Relaxed structures from a DFT study of As on Si's site near the interface of Si4O5N2 on Si(001)

They can include metastable forms and reference structures, such as a clean host or a free molecule. Learned potentials proposed many of the starting structures, and made any amorphous part.

A periodic cell (AsH12N44O108Si307, net moment 1 μB), relaxed in HSE06:
472
Lattice="11.5491 11.5491 0 -11.5491 11.5491 0 -0.5436 -0.5228 28.8671" pbc="T T T"
O -0.624 7.262 0.174
O -0.627 18.822 0.163
O -11.159 11.315 0.343
O 0.403 11.386 0.349
Si 2.057 3.326 0.425
O -8.252 11.292 0.353
O 3.306 11.342 0.358
Si -1.239 11.428 0.54
Si 10.303 11.416 0.538
O 5.008 6.043 0.606
Si -6.609 11.241 0.634
Si 4.949 11.262 0.633
Si -2.256 15.37 0.566
O 5.161 17.586 0.634
Si -2.159 3.794 0.671
Si -6.968 7.544 0.688
Si 4.548 7.59 0.681
Si 2.25 15.148 0.671
Si -6.478 14.816 0.778
Si 5.259 14.87 0.844
O 1.621 4.756 1.035
Si -2.06 7.446 1.013
Si -2.07 18.996 0.999
Si 2.282 19.143 1.046
Si 2.268 7.794 1.101
Si -9.706 11.312 1.154
Si 1.855 11.433 1.159
Si -1.984 13.345 1.84
O -5.995 8.079 1.879
O 5.568 8.076 1.855
Si 9.564 13.312 1.884
Si -1.984 9.58 1.985
Si 9.555 9.573 1.98
Si -6.186 16.772 2.017
Si 1.807 17.09 2.046
Si -6.078 13.022 2.119
Si 5.503 13.022 2.139
Si 5.476 16.809 2.083
Si 1.71 5.849 2.243
Si -9.72 13.351 2.217
Si -2.185 17.061 2.217
Si -2.178 5.531 2.262
Si -6.012 9.672 2.312
Si 5.544 9.669 2.301
Si 1.86 13.445 2.257
Si 1.82 20.956 2.42
Si 1.819 9.57 2.481
Si -3.979 13.284 3.262
Si 7.581 13.256 3.301
Si -0.178 1.876 3.436
Si 7.619 9.65 3.407
Si -3.928 9.661 3.407
Si -0.186 13.438 3.426
Si -4.206 17.141 3.379
Si -0.158 17.117 3.428
Si -4.162 5.623 3.455
Si 3.647 17.126 3.536
Si -0.213 21.015 3.538
Si 3.631 5.602 3.577
Si -0.223 5.658 3.56
Si -0.225 9.496 3.567
Si -7.86 13.292 3.617
Si 3.72 13.294 3.645
Si -7.855 9.58 3.765
Si 3.72 9.6 3.784
Si -4.056 7.631 4.737
Si 7.482 7.595 4.695
Si -4.067 15.211 4.73
Si -3.975 11.501 4.823
Si -0.195 11.489 4.812
Si 7.575 11.474 4.849
Si 11.364 11.464 4.803
Si 7.501 15.202 4.752
Si -0.202 19.052 4.821
Si -0.171 3.726 4.887
Si 3.685 3.692 4.931
Si -0.232 7.575 4.914
Si 3.7 7.552 4.924
Si 3.706 15.249 4.936
Si -0.175 15.274 4.874
Si 3.697 19.078 4.899
Si -7.917 11.475 5.055
Si 3.66 11.481 5.084
Si -2.157 19.081 6.132
Si -2.137 3.707 6.183
Si -5.915 7.571 6.208
Si -2.177 7.576 6.203
Si 1.732 7.561 6.227
Si 5.648 7.573 6.209
Si -5.9 11.442 6.224
Si -2.087 11.474 6.207
Si 9.475 11.451 6.207
Si -5.912 15.228 6.22
Si 1.746 15.245 6.246
Si 5.65 15.234 6.233
Si -2.148 15.266 6.162
Si 1.727 19.092 6.196
Si 1.742 3.695 6.26
Si -9.883 11.447 6.266
Si 5.664 11.439 6.258
Si 1.671 11.454 6.264
Si -2.125 9.522 7.546
Si 9.439 9.48 7.509
Si -2.137 17.188 7.544
Si 1.705 21.033 7.541
Si 1.718 1.789 7.627
Si -5.899 5.638 7.566
Si -2.134 5.64 7.559
Si 1.744 5.641 7.596
Si -5.94 9.502 7.562
Si 1.709 9.503 7.559
Si 5.619 9.493 7.576
Si -5.927 13.327 7.6
Si 1.722 13.345 7.624
Si 5.63 13.333 7.615
Si 9.45 13.349 7.587
Si -2.107 13.367 7.582
Si -5.906 17.182 7.559
Si 1.744 17.188 7.586
Si -0.197 5.643 8.937
Si 3.698 5.643 8.926
Si -7.906 9.507 8.876
Si -4.028 9.517 8.931
Si -0.197 9.507 8.916
Si 3.649 9.508 8.886
Si 7.543 9.501 8.92
Si -7.872 13.311 8.926
Si 3.678 13.313 8.929
Si -0.199 17.189 8.925
Si 3.697 17.191 8.921
Si -0.197 21.041 8.902
Si -0.19 1.787 8.969
Si -4.017 5.64 8.962
Si -4.021 13.322 8.952
Si -0.191 13.342 8.961
Si 7.538 13.319 8.96
Si -4.02 17.188 8.951
Si -0.18 -0.157 10.313
Si -4.027 3.693 10.286
Si -0.176 3.706 10.3
Si -7.889 7.606 10.253
Si -4.02 7.597 10.284
Si -0.176 7.602 10.275
Si 3.656 7.606 10.261
Si 7.529 7.59 10.281
Si -7.893 11.391 10.288
Si -4.034 11.409 10.335
Si -0.178 11.405 10.32
Si 3.661 11.393 10.293
Si 7.525 11.398 10.329
Si -7.866 15.234 10.264
Si -4.031 15.244 10.278
Si 3.684 15.236 10.264
Si -0.176 15.257 10.295
Si -0.176 19.143 10.269
Si -2.111 3.655 11.62
Si 1.771 3.666 11.636
Si -2.088 7.619 11.627
Si -5.968 7.669 11.607
Si 5.581 7.67 11.607
Si -5.952 15.242 11.627
Si -2.113 15.201 11.613
Si 1.77 15.215 11.633
Si 5.597 15.24 11.629
Si 1.746 19.114 11.645
Si -2.088 19.162 11.623
Si 1.743 7.568 11.655
Si -9.79 11.384 11.684
Si -5.991 11.4 11.668
Si -2.096 11.405 11.686
Si 1.762 11.387 11.688
Si 5.567 11.396 11.666
Si 9.456 11.4 11.686
Si -2.066 5.626 12.836
Si -6.01 5.702 12.838
Si 5.536 5.703 12.837
Si -2.067 17.17 12.833
Si 1.755 5.595 12.96
Si -5.986 13.319 13.015
Si 5.565 13.315 13.015
Si 1.757 17.144 12.954
Si -2.105 1.769 13.052
Si 1.745 1.761 13.054
Si -9.747 9.463 13.069
Si -5.933 9.529 13.108
Si -2.101 9.502 13.073
Si 1.8 9.469 13.079
Si 5.614 9.528 13.11
Si 9.445 9.496 13.07
Si -2.105 13.321 13.052
Si 1.747 13.312 13.055
Si -4.032 5.782 14.028
Si -4.035 17.329 14.024
Si -0.214 5.445 14.242
Si -0.212 16.99 14.235
Si 3.697 5.678 14.298
Si 3.697 17.224 14.294
Si -0.185 1.713 14.431
Si -0.155 9.425 14.396
Si -4.067 13.279 14.374
Si -0.184 13.261 14.432
Si 7.482 13.28 14.373
Si -7.876 13.367 14.427
Si 3.674 13.364 14.429
Si -0.151 20.963 14.383
Si -7.839 9.457 14.514
Si 3.711 9.459 14.521
Si -3.993 9.627 14.509
Si 7.554 9.624 14.509
Si -4.22 3.868 15.272
Si -4.221 15.416 15.268
Si -0.124 7.366 15.523
Si -0.124 18.908 15.517
Si -4.015 7.546 15.579
Si 7.531 7.541 15.576
Si 3.607 3.813 15.732
Si 3.606 15.36 15.729
Si -0.271 3.618 15.822
Si -11.736 11.308 15.784
Si -0.19 11.319 15.803
Si -7.816 11.449 15.796
Si 3.727 11.45 15.806
Si -0.265 15.166 15.817
Si -7.805 7.468 15.855
Si 3.742 7.47 15.864
Si -3.926 11.536 16.046
Si 7.612 11.537 16.043
Si -2.488 3.861 16.74
Si -2.482 15.407 16.727
Si -2.062 7.077 16.768
Si -5.928 15.992 16.78
Si 5.617 15.998 16.776
Si -2.064 18.616 16.759
Si -5.762 6.798 16.937
Si 5.787 6.791 16.939
Si 1.692 6.876 16.911
Si 1.697 18.412 16.898
Si 1.698 4.375 17.043
Si -9.805 11.745 16.988
Si 1.741 11.739 17.011
H -9.829 13.244 16.975
H 1.723 13.238 17.007
Si 1.7 15.915 17.046
Si -5.972 11.504 17.289
Si 5.567 11.509 17.301
N -2.258 5.426 17.409
Si 9.672 11.49 17.443
N -2.257 16.967 17.407
Si -1.873 11.508 17.474
O -3.249 14.294 17.739
O -3.26 2.752 17.756
O 1.386 7.829 18.219
O -6.18 10.111 18.192
O 5.354 10.115 18.2
O 1.398 19.364 18.207
O -5.503 15.491 18.321
O 6.029 15.497 18.318
N -1.785 7.632 18.404
O -2.081 10.226 18.446
O 9.448 10.216 18.421
N -5.902 12.894 18.392
N 5.63 12.895 18.41
N -1.792 19.173 18.393
O -1.301 1.081 18.502
O 1.977 3.714 18.525
O -5.254 6.972 18.493
O 6.296 6.963 18.494
O -1.316 12.653 18.543
O 1.975 15.257 18.533
Si -4.645 14.136 18.575
Si 6.885 14.144 18.581
Si -1.849 6.009 18.943
Si -1.853 17.554 18.941
Si -9.7 11.496 19.317
Si 1.838 11.494 19.346
Si -2.16 8.935 19.415
Si -2.173 20.479 19.393
O -0.421 5.451 19.46
O -8.119 8.663 19.547
Si -7.115 9.94 19.534
Si 4.422 9.94 19.542
O -0.423 17 19.461
O 3.417 8.665 19.554
N -7.986 11.443 19.576
N 3.551 11.442 19.598
Si 1.813 8.366 19.675
Si 1.824 19.913 19.656
Si -7.009 12.868 19.751
Si 4.525 12.867 19.776
N 1.046 1.484 19.911
Si -4.407 7.062 19.876
N 1.042 13.035 19.936
Si -4.408 18.605 19.878
Si -0.676 1.297 20
Si 1.919 3.036 20
N -3.745 8.663 20.013
N 7.797 8.66 20.005
N -10.355 9.982 19.987
N 1.191 9.983 20.038
Si -0.68 12.858 20.041
Si 1.916 14.589 20.014
N -3.062 5.928 20.121
O -4.133 13.841 20.07
O 7.377 13.857 20.084
N -3.059 17.475 20.126
N -8.067 14.065 20.534
N 3.473 14.068 20.56
O 1.361 7.098 20.669
O -1.168 9.024 20.747
O 1.362 18.654 20.66
O -1.169 20.568 20.713
O -1.439 2.47 20.821
Si 0.448 5.7 20.812
O -6.134 9.709 20.796
O 5.407 9.7 20.799
O -3.983 11.235 20.828
O 7.546 11.238 20.801
Si 0.447 17.259 20.81
O 1.32 4.287 20.948
H -5.405 6.837 20.924
H 6.142 6.83 20.925
O -0.921 11.53 20.919
O 10.647 11.529 20.902
O -1.398 14.024 20.915
O 1.325 15.85 20.955
Si -4.534 9.734 21.071
Si 7.009 9.734 21.06
Si -0.076 21.713 21.131
Si -0.085 10.18 21.178
Si -4.501 12.729 21.211
Si 7.021 12.724 21.208
N -6.181 12.702 21.292
N 5.346 12.693 21.322
Si -2.528 5.642 21.724
Si -2.526 17.198 21.732
N -0.797 5.879 22.025
H -8.658 12.062 22.035
Si -7.668 13.142 22.025
N -0.79 17.43 22.033
H 2.878 12.068 22.079
Si 3.866 13.15 22.06
Si -2.316 2.644 22.195
O -2.899 4.143 22.196
O -2.899 15.704 22.219
Si -2.298 14.212 22.274
O -3.575 13.217 22.441
O 7.956 13.21 22.425
O -3.453 6.676 22.562
O -4.243 9.248 22.602
O 7.307 9.258 22.592
O -10.944 10.259 22.606
O -3.456 18.235 22.56
O 0.569 10.343 22.666
Si -4.316 7.8 23.322
Si 7.226 7.811 23.317
O -5.899 7.408 23.383
O 5.641 7.424 23.378
O -1.374 2.343 23.451
O -7.56 13.542 23.597
O 3.958 13.577 23.632
O -1.401 13.974 23.588
Si -0.589 6.164 23.716
H 1.31 16.338 23.712
Si -0.589 17.708 23.728
H 1.11 4.606 23.79
O -0.745 7.739 24.095
Si -10.49 10.806 24.087
O -0.767 19.288 24.09
Si 1.026 10.869 24.161
H -4.458 4.38 24.347
N 0.852 5.446 24.292
O -8.992 11.418 24.302
N 0.854 16.998 24.326
O -1.904 5.531 24.448
O -8.301 8.053 24.354
O 3.235 8.073 24.361
O 2.524 11.484 24.382
H -4.478 15.934 24.36
O 0.07 0.454 24.479
O -1.908 17.081 24.455
O 0.052 12.073 24.602
Si -6.819 7.492 24.709
Si 4.722 7.518 24.707
Si -0.976 1.614 24.826
N -3.708 7.743 24.927
Si -7.936 12.533 24.853
Si 3.606 12.585 24.913
N -3.714 19.306 24.918
Si -1.048 13.193 24.953
N 0.894 9.467 25.134
N 0.908 20.99 25.103
N -4.415 4.947 25.181
N -4.436 16.511 25.187
Si -3.15 6.087 25.321
Si -3.162 17.645 25.317
O -6.916 6.012 25.396
O 4.623 6.047 25.411
Si -0.629 8.745 25.368
O -6.617 11.772 25.402
O 4.94 11.817 25.42
Si -0.623 20.292 25.36
O -1.751 9.895 25.483
O 9.817 9.905 25.492
Si -9.335 8.46 25.555
Si 2.195 8.46 25.563
O -2.316 12.451 25.636
O 9.337 12.483 25.642
O -0.286 2.793 25.686
N -6.158 8.605 25.843
N 5.391 8.646 25.824
Si 1.328 5.493 25.951
Si -4.478 8.825 26.048
Si 7.076 8.852 26.034
N 7.308 10.577 26.041
O -8.497 13.467 26.038
O -0.495 14.287 25.995
Si 1.359 17.068 25.978
N -4.266 10.546 26.055
O 3.086 13.507 26.136
Si -5.78 5.139 26.186
O 1.784 7.028 26.209
Si -5.806 16.697 26.193
O 1.834 18.59 26.237
O 2.472 4.427 26.333
Si -2.636 11.004 26.283
Si 8.944 11.036 26.276
O 2.504 16.003 26.406
O -0.646 7.899 26.742
O -8.583 9.342 26.667
O 2.954 9.327 26.683
Si -5.623 11.454 26.661
Si 5.945 11.474 26.664
O -0.624 19.443 26.73
N -6.461 15.22 26.789
N 5.155 15.218 26.82
Si -8.154 14.791 26.93
N -2.667 17.721 26.938
N -0.011 5.206 27.011
N -2.656 6.138 26.95
Si 3.455 14.836 27.025
N 0.004 16.778 27.01
As -0.767 3.508 27.243
Si -7.089 9.086 27.191
Si 4.463 9.104 27.183
O -5.103 12.843 27.311
O 6.494 12.845 27.326
O -5.222 6.017 27.444
Si -1.067 6.496 27.438
Si -0.388 15.137 27.36
Si -1.076 18.047 27.427
O 7.456 8.383 27.547
O -5.236 17.556 27.461
O -4.068 8.367 27.556
N -6.459 10.531 27.891
N 5.093 10.549 27.886
O -2.318 11.007 27.876
O 9.229 11.044 27.876
Si -5.515 14.293 27.945
Si 6.178 14.322 27.949
Si -3.909 18.352 27.947
Si -3.892 6.789 27.956
O 0.48 2.544 28.068
O 4.41 7.899 28.24
O 0.739 14.412 28.249
O -7.155 7.89 28.256
O -1.693 15.084 28.28
O -3.928 3.383 28.418
O -4.166 14.953 28.542
H 1.154 7.413 28.618
N -8.455 14.406 28.609
H 1.216 18.861 28.559
N 3.247 14.548 28.741

A periodic cell (AsH12N44O108Si307, charge -1), relaxed in HSE06:
472
Lattice="11.5491 11.5491 0 -11.5491 11.5491 0 -0.5436 -0.5228 28.8671" pbc="T T T"
O -0.625 7.262 0.187
O -0.626 18.828 0.17
Si 2.025 3.335 0.397
O -11.167 11.332 0.353
O -8.257 11.298 0.357
O 3.307 11.348 0.36
O 0.402 11.39 0.356
Si -1.973 3.871 0.52
Si -1.241 11.421 0.55
O 5.004 6.049 0.605
Si -6.616 11.246 0.638
Si 4.953 11.273 0.637
Si 10.294 11.483 0.556
Si -2.259 15.371 0.57
O 5.161 17.591 0.643
Si -6.969 7.547 0.699
Si 4.546 7.596 0.682
Si 2.262 15.15 0.676
Si -6.5 14.817 0.771
Si 5.281 14.878 0.847
O 1.662 4.776 1.021
Si -2.062 7.406 1.037
Si -2.068 19.017 1.005
Si 2.264 7.801 1.099
Si 2.28 19.149 1.054
Si -9.715 11.331 1.158
Si 1.857 11.437 1.164
Si -1.986 13.345 1.844
O -6 8.087 1.889
O 5.56 8.079 1.862
Si 9.563 13.422 1.856
Si -1.987 9.562 1.98
Si 9.55 9.603 1.977
Si -6.201 16.772 2.015
Si -6.086 13.03 2.121
Si 5.516 13.03 2.144
Si 5.483 16.813 2.092
Si 1.807 17.094 2.05
Si 1.814 1.824 2.211
Si 1.696 5.854 2.238
Si -2.192 17.072 2.214
Si -2.205 5.465 2.254
Si -6.016 9.68 2.318
Si 5.544 9.674 2.303
Si 1.864 13.449 2.261
Si 1.813 20.968 2.421
Si 1.818 9.574 2.483
Si -3.985 13.289 3.263
Si 7.605 13.258 3.29
Si -0.196 1.886 3.425
Si -3.928 9.662 3.409
Si 7.619 9.657 3.411
Si -0.186 13.441 3.427
Si -4.215 17.144 3.376
Si -0.162 17.122 3.426
Si -4.16 5.64 3.465
Si -0.249 5.659 3.542
Si 3.649 17.131 3.538
Si -0.222 21.025 3.537
Si 3.617 5.611 3.577
Si -0.23 9.496 3.565
Si -7.873 13.303 3.611
Si 3.727 13.298 3.643
Si -7.863 9.588 3.767
Si 3.719 9.605 3.785
Si -4.068 7.636 4.745
Si 7.476 7.6 4.692
Si -4.07 15.216 4.729
Si 7.495 15.205 4.744
Si -3.98 11.504 4.821
Si -0.198 11.49 4.81
Si 7.566 11.486 4.846
Si 11.358 11.479 4.796
Si -0.206 19.059 4.818
Si -0.171 3.733 4.879
Si 3.68 3.7 4.93
Si -0.234 7.57 4.905
Si 3.697 7.557 4.926
Si -0.177 15.279 4.872
Si 3.707 15.252 4.937
Si 3.694 19.084 4.901
Si -7.925 11.486 5.053
Si 3.66 11.486 5.085
Si -2.161 19.084 6.129
Si -2.139 3.711 6.173
Si -5.921 7.581 6.215
Si -2.18 7.579 6.197
Si 1.726 7.564 6.225
Si 5.645 7.576 6.209
Si -5.907 11.447 6.221
Si -2.091 11.477 6.205
Si 9.469 11.455 6.202
Si -5.917 15.233 6.218
Si 1.745 15.248 6.244
Si 5.653 15.235 6.232
Si -2.15 15.269 6.16
Si 1.723 19.097 6.194
Si 1.736 3.7 6.258
Si 5.663 11.439 6.261
Si -9.892 11.452 6.264
Si 1.668 11.457 6.263
Si -2.127 9.523 7.542
Si 9.435 9.486 7.505
Si -2.139 17.191 7.541
Si 1.701 21.039 7.54
Si 1.715 1.794 7.625
Si -5.903 5.641 7.564
Si -2.136 5.642 7.554
Si 1.742 5.645 7.595
Si -5.949 9.51 7.566
Si 1.707 9.505 7.557
Si 5.614 9.495 7.578
Si -5.931 13.331 7.598
Si 1.719 13.348 7.622
Si 5.627 13.335 7.614
Si -2.109 13.369 7.579
Si 9.447 13.354 7.58
Si -5.909 17.186 7.558
Si 1.742 17.191 7.583
Si -0.201 5.646 8.934
Si 3.695 5.645 8.925
Si -7.913 9.512 8.878
Si -4.031 9.52 8.927
Si -0.2 9.509 8.914
Si 3.645 9.508 8.887
Si 7.54 9.502 8.918
Si -7.877 13.313 8.925
Si -4.024 13.324 8.949
Si 3.676 13.314 8.928
Si -4.022 17.19 8.949
Si -0.201 17.191 8.923
Si 3.695 17.193 8.919
Si -0.202 21.043 8.9
Si -0.194 1.79 8.966
Si -4.019 5.642 8.959
Si -0.194 13.344 8.959
Si 7.536 13.321 8.957
Si -0.183 -0.154 10.311
Si -4.028 3.695 10.282
Si -0.178 3.708 10.297
Si 3.681 3.687 10.263
Si -7.892 7.608 10.252
Si -4.022 7.599 10.28
Si -0.179 7.603 10.273
Si 3.653 7.607 10.262
Si 7.527 7.592 10.279
Si -7.898 11.395 10.289
Si -4.036 11.411 10.332
Si -0.18 11.406 10.318
Si 3.659 11.394 10.292
Si 7.524 11.4 10.326
Si -4.033 15.245 10.275
Si 3.682 15.237 10.263
Si -0.178 15.258 10.292
Si -0.179 19.146 10.267
Si -2.113 3.656 11.617
Si 1.768 3.668 11.635
Si -2.091 7.62 11.625
Si -5.969 7.669 11.604
Si 5.579 7.671 11.606
Si -5.954 15.243 11.624
Si -2.115 15.201 11.61
Si 1.768 15.215 11.631
Si 5.597 15.24 11.626
Si 1.743 19.114 11.644
Si -2.09 19.162 11.621
Si 1.74 7.568 11.656
Si -9.795 11.387 11.684
Si -5.993 11.4 11.666
Si -2.098 11.405 11.684
Si 1.76 11.387 11.688
Si 5.566 11.396 11.665
Si 9.454 11.401 11.684
Si -2.067 5.627 12.835
Si -6.009 5.701 12.835
Si 5.534 5.704 12.835
Si -2.069 17.169 12.829
Si -2.107 1.771 13.05
Si 1.753 5.596 12.96
Si -5.986 13.319 13.011
Si 5.564 13.315 13.013
Si 1.756 17.144 12.951
Si 1.742 1.763 13.054
Si -9.75 9.464 13.067
Si -5.934 9.529 13.105
Si -2.102 9.502 13.072
Si 1.798 9.469 13.079
Si 5.613 9.528 13.11
Si 9.444 9.497 13.069
Si -2.107 13.32 13.05
Si 1.746 13.311 13.054
Si -4.033 5.781 14.028
Si -4.036 17.328 14.022
Si -0.216 5.446 14.242
Si -0.213 16.987 14.23
Si 3.696 5.678 14.297
Si 3.698 17.221 14.289
Si -0.189 1.714 14.43
Si -0.156 9.424 14.397
Si -4.068 13.278 14.371
Si -0.184 13.258 14.43
Si 7.481 13.28 14.373
Si -7.875 13.368 14.422
Si 3.673 13.361 14.427
Si -0.153 20.962 14.383
Si -7.839 9.456 14.51
Si 3.71 9.458 14.521
Si -3.993 9.626 14.508
Si 7.553 9.623 14.509
Si -4.219 3.868 15.272
Si -4.222 15.415 15.265
Si -0.124 7.366 15.524
Si -0.125 18.904 15.513
Si -4.014 7.546 15.579
Si -4.018 19.088 15.575
Si 3.607 3.813 15.73
Si 3.608 15.357 15.726
Si -0.273 3.619 15.821
Si -7.802 7.465 15.849
Si -11.739 11.309 15.783
Si -0.191 11.319 15.805
Si -7.813 11.448 15.789
Si 3.726 11.448 15.806
Si -0.265 15.163 15.813
Si 3.742 7.469 15.864
Si -3.925 11.535 16.044
Si 7.612 11.536 16.043
Si -2.488 3.862 16.742
Si -2.482 15.401 16.724
Si -2.061 7.078 16.77
Si -5.927 15.99 16.779
Si 5.618 15.997 16.775
Si -2.064 18.607 16.756
Si -5.76 6.797 16.937
Si 5.788 6.789 16.94
Si 1.692 6.875 16.913
Si 1.701 18.4 16.884
Si 1.697 4.374 17.041
Si 1.741 11.735 17.014
Si -9.802 11.754 16.975
H 1.723 13.235 17.011
H -9.827 13.253 16.956
Si 1.702 15.907 17.042
Si -5.97 11.502 17.285
Si 5.567 11.507 17.301
N -2.258 5.427 17.411
Si 9.671 11.486 17.446
N -2.258 16.959 17.407
Si -1.873 11.508 17.478
O -3.25 14.287 17.734
O -3.259 2.751 17.757
O 1.388 7.83 18.221
O -6.176 10.109 18.187
O 5.353 10.113 18.199
O 1.407 19.346 18.196
O -5.501 15.489 18.319
O 6.029 15.494 18.317
N -1.783 7.633 18.405
O -2.08 10.225 18.448
O 9.445 10.205 18.413
N -5.902 12.892 18.387
N 5.63 12.893 18.41
N -1.793 19.165 18.388
O -1.305 1.064 18.518
O 1.979 3.709 18.522
O -5.252 6.973 18.492
O 6.299 6.958 18.496
O -1.316 12.651 18.549
O 1.976 15.253 18.532
Si -4.645 14.132 18.572
Si 6.885 14.142 18.581
Si -1.849 6.01 18.946
Si -1.853 17.547 18.941
Si -9.697 11.494 19.299
Si 1.838 11.49 19.35
Si -2.159 8.935 19.418
Si -2.171 20.47 19.388
O -0.421 5.451 19.462
O -8.111 8.655 19.538
Si -7.111 9.937 19.528
Si 4.424 9.937 19.544
O -0.423 16.996 19.462
O 3.419 8.662 19.557
N -7.985 11.438 19.567
N 3.552 11.439 19.599
Si 1.832 19.905 19.639
Si 1.813 8.362 19.68
Si -7.009 12.865 19.746
Si 4.526 12.864 19.778
N 1.048 1.477 19.906
Si -4.406 7.063 19.878
N -10.355 9.973 19.943
N 1.044 13.033 19.938
Si -4.406 18.601 19.88
Si -0.673 1.281 20.015
Si 1.918 3.031 19.997
N -3.745 8.664 20.014
N 7.8 8.656 20.004
N 1.193 9.98 20.043
Si -0.678 12.855 20.047
Si 1.918 14.587 20.014
N -3.063 5.93 20.12
O -4.131 13.837 20.067
O 7.375 13.855 20.084
N -3.056 17.471 20.128
N -8.068 14.061 20.529
N 3.475 14.065 20.561
O 1.361 7.093 20.67
O -1.166 9.023 20.75
O 1.366 18.652 20.651
O -1.159 20.552 20.698
O -1.442 2.452 20.829
Si 0.445 5.696 20.818
O -6.132 9.709 20.793
O 5.412 9.698 20.798
O -3.98 11.234 20.83
O 7.549 11.237 20.796
Si 0.448 17.259 20.81
O 1.316 4.28 20.942
H -5.409 6.837 20.922
H 6.143 6.827 20.926
O -0.917 11.528 20.925
O 10.675 11.51 20.923
O -1.396 14.021 20.921
O 1.328 15.849 20.953
Si -4.532 9.733 21.075
Si 7.014 9.733 21.059
Si -0.053 21.685 21.113
Si -0.081 10.176 21.186
Si -4.5 12.727 21.21
Si 7.023 12.722 21.209
N -6.18 12.698 21.286
N 5.347 12.688 21.323
Si -2.531 5.645 21.727
Si -2.521 17.198 21.737
N -0.8 5.878 22.027
H -8.657 12.055 22.025
Si -7.668 13.135 22.021
N -0.784 17.432 22.036
H 2.88 12.063 22.079
Si 3.868 13.145 22.064
Si -2.319 2.646 22.203
O -2.911 4.143 22.179
O -2.893 15.704 22.222
Si -2.296 14.21 22.281
O -3.577 13.219 22.44
O 7.953 13.208 22.427
O -3.456 6.685 22.553
O -4.244 9.25 22.605
O 7.315 9.26 22.59
O -10.868 10.164 22.561
O -3.454 18.237 22.558
O 0.573 10.339 22.673
Si -4.316 7.8 23.331
Si 7.232 7.815 23.321
O -5.899 7.412 23.387
O 5.646 7.432 23.381
O -1.384 2.379 23.462
O -7.554 13.528 23.591
O 3.959 13.572 23.634
O -1.403 13.968 23.595
Si -0.591 6.157 23.724
H 1.331 16.366 23.712
Si -0.588 17.711 23.735
H 1.012 4.529 23.853
Si -10.471 10.762 24.041
O -0.737 7.733 24.105
O -0.775 19.29 24.093
Si 1.029 10.861 24.173
O 0.027 0.38 24.311
N 0.845 5.427 24.292
O -8.992 11.408 24.295
N 0.853 17.001 24.335
H -4.445 4.355 24.368
O -1.918 5.528 24.436
O -8.298 8.051 24.358
O 3.243 8.079 24.366
O 2.527 11.48 24.389
H -4.475 15.939 24.369
O -1.908 17.081 24.456
O 0.055 12.07 24.607
Si -6.817 7.49 24.717
Si 4.731 7.529 24.714
Si -0.898 1.6 24.787
N -3.706 7.741 24.932
Si -7.934 12.52 24.85
Si 3.611 12.581 24.922
N -3.708 19.314 24.919
Si -1.046 13.186 24.962
N 0.896 9.461 25.145
N 0.914 20.979 25.096
N -4.423 4.955 25.177
N -4.433 16.517 25.195
Si -3.15 6.081 25.332
Si -3.159 17.652 25.323
O -6.92 6.01 25.398
O 4.634 6.06 25.42
Si -0.625 8.73 25.388
O -6.614 11.756 25.395
O 4.948 11.817 25.421
Si -0.619 20.291 25.366
O -1.745 9.886 25.497
O 9.822 9.898 25.515
O -0.06 2.689 25.609
Si 2.198 8.449 25.569
Si -9.331 8.453 25.562
O -2.313 12.442 25.64
O 9.413 12.486 25.637
N 5.403 8.662 25.825
N -6.156 8.601 25.852
Si 1.311 5.477 25.959
Si 7.09 8.871 26.034
N 7.326 10.597 26.041
O -8.48 13.459 26.033
O -0.495 14.282 26.004
Si 1.365 17.064 25.988
Si -4.474 8.818 26.06
N -4.264 10.541 26.063
O 3.092 13.505 26.141
Si -5.781 5.14 26.191
O 1.779 7.016 26.197
Si -5.804 16.702 26.203
O 1.849 18.582 26.248
O 2.48 4.429 26.325
Si -2.634 10.996 26.293
Si 8.969 11.06 26.282
O 2.505 15.994 26.411
O -8.583 9.342 26.67
O 2.959 9.315 26.69
Si -5.625 11.45 26.662
Si 5.958 11.486 26.67
O -0.604 19.435 26.731
O -0.645 7.882 26.756
N -6.462 15.225 26.791
N 5.162 15.219 26.826
Si -8.159 14.789 26.924
N -2.662 17.73 26.942
N -0.019 5.185 27.015
N -2.655 6.134 26.956
Si 3.469 14.833 27.032
N 0.006 16.775 27.017
As -0.805 3.449 27.142
Si -7.089 9.086 27.198
Si 4.473 9.11 27.187
O -5.112 12.844 27.307
O 6.496 12.856 27.332
O -5.226 6.033 27.438
Si -0.385 15.134 27.368
Si -1.07 18.048 27.436
Si -1.063 6.468 27.455
O 7.465 8.394 27.545
O -5.228 17.561 27.469
O -4.06 8.364 27.566
N -6.462 10.532 27.895
N 5.098 10.557 27.888
O -2.317 11.009 27.885
O 9.229 11.07 27.884
Si -5.523 14.293 27.947
Si -3.888 6.781 27.97
Si 6.219 14.344 27.959
Si -3.903 18.365 27.951
O 0.448 2.542 28.055
O 4.426 7.903 28.244
O -7.159 7.894 28.267
O 0.743 14.412 28.258
O -1.695 15.081 28.283
O -3.902 3.413 28.387
O -4.171 14.946 28.547
H 1.151 7.427 28.617
N -8.47 14.395 28.597
H 1.218 18.861 28.565
N 3.258 14.548 28.747
